Computed values

Al₃As₆Ga₄N (R3m, rhombohedral) | PET-OMat-S (machine-learned potential) | energy of formation: -0.28 eV per atom
BN₃Zr₄ (Pm3̄m, cubic), external pressure of 6 GPa | r2SCAN+SOC | density of states within about 0.2 eV of the Fermi level: 0.294 states/eV per atom
Ni₆SbTa (P4/mmm, tetragonal) | TM | density of states within about 0.2 eV of the Fermi level: 0.750 states/eV per atom
C₅W₃Zr₃ (Cm, monoclinic), +2% biaxial strain in (001), no Poisson relaxation | DFT (r2SCAN) | mean distance to the nearest neighbour: 2.125 Å | shortest distance from C to its first shell of neighbours: 2.038 Å | longest distance from C to its first shell of neighbours: 2.405 Å
Cd₅Se₃Te₃Zn (Pm, monoclinic) | hybrid DFT (HSE06) | volume: 31.0 Å³ per atom
cubic potassium hexachlororhenate(IV) | MVS (remark: not the ground state) | net moment: 0.33 μB per atom
Cu₃NiPt₂ (C2/m, monoclinic) | DFT (PBEsol) | bulk modulus: 220 GPa
HgMg₃Se₅Zn (R3m, rhombohedral) | DFT (PBEsol) | volume: 25.9 Å³ per atom
AsIn₆P₅ (P31m, trigonal) | hybrid DFT (HSE06) | lattice constant a: 7.256 Å | lattice constant c: 6.870 Å | density: 4.870 g/cm³ | mean distance to the nearest neighbour: 2.561 Å | shortest distance from P to its first shell of neighbours: 2.547 Å | longest distance from P to its first shell of neighbours: 2.565 Å
AgAuPt₃ (P1, triclinic) | EAM (force field) | bulk modulus: 205 GPa
TiPt2Al (P4/mmm) | PET-OMat-S (machine-learned potential) | elastic constant C44: 104.7 GPa | Poisson's ratio (Hill average): 0.344 | longitudinal speed of sound in a polycrystal: 4.505 km/s | transverse speed of sound in a polycrystal: 2.198 km/s | elastic Debye temperature: 297.7 K
GaAl3SbAs3 (P3m1) | DFT (r2SCAN) | volume: 24.5 Å³ per atom